{"compound": "the gas-phase silylation Rh(CH2CHCH2)3 + SiH2Cl2 → Rh(CH2CHCH2)2(SiHCl2) + CH3CHCH2", "method": "ωB97X-D3(BJ)", "newly formed Rh–Si bond distance in product 1 [Å]": 2.25, "Mayer bond order of the new Rh-Si bond in the first product": 0.93, "net atomic charge of Rh in the first product by Hirshfeld partitioning [e]": 0.23, "r(H–C) for the bond formed in the second product [Å]": 1.10, "H-C Mayer BO (bond formed, product 2)": 0.96}
{"compound": "gas-phase silylation Rh(acac)(cod) + Si2H6 → Rh(SiH3)(cod) + SiH3OC(CH3)(CHC(CH3)(O))", "system": "acac: acetylacetonate, cod: 1,5-cyclooctadiene", "method": "ωB97X-D3(BJ)", "newly formed Rh–Si bond distance in product 1 [Å]": 2.33, "Mayer bond order of the new Rh-Si bond in the first product": 0.93, "net atomic charge of Rh in the first product by Hirshfeld partitioning [e]": 0.24}
{"compound": "gas-phase conversion of RhCl3 to Rh(SiH3)Cl2 via silylation by SiH4 with release of HCl", "method": "ωB97X-D3(BJ)", "newly formed Rh–Si bond distance in product 1 [Å]": 2.35, "Mayer bond order of the new Rh-Si bond in the first product": 0.92, "net atomic charge of Rh in the first product by Hirshfeld partitioning [e]": 0.36, "r(H–Cl) for the bond formed in the second product [Å]": 1.28, "H-Cl Mayer BO (bond formed, product 2)": 0.99}
{"compound": "gaseous Rh(SiH3)⁻", "system": "doublet, anion of: (silyl)rhodium", "method": "ωB97X-D3(BJ)", "interatomic distance d(Rh-Si) [Å]": 2.234}
{"compound": "gas-phase conversion of RhCl(CO)2 to Rh(SiCl3)(CO)2 via silylation by SiHCl3 with release of HCl", "method": "ωB97X-D3(BJ)", "newly formed Rh–Si bond distance in product 1 [Å]": 2.24, "Mayer bond order of the new Rh-Si bond in the first product": 0.88, "net atomic charge of Rh in the first product by Hirshfeld partitioning [e]": 0.06, "r(H–Cl) for the bond formed in the second product [Å]": 1.28, "H-Cl Mayer BO (bond formed, product 2)": 0.99}
{"compound": "gaseous Rh(SiH3)(CO)3⁻", "system": "doublet, anion of: tricarbonyl(silyl)rhodium", "method": "ωB97X-D3(BJ)", "interatomic distance d(Rh-Si) [Å]": 2.323, "Rh–C distance (center to ligand) [Å]": 1.911, "angle subtended at Rh by two C atoms [°]": 120, "bond angle ∠(C–Rh–Si) [°]": 91}